Computed values

When BaMgCd4Sb4 [P2/m] is calculated with r2SCAN meta-GGA, the formation energy per atom is -0.42 eV/atom.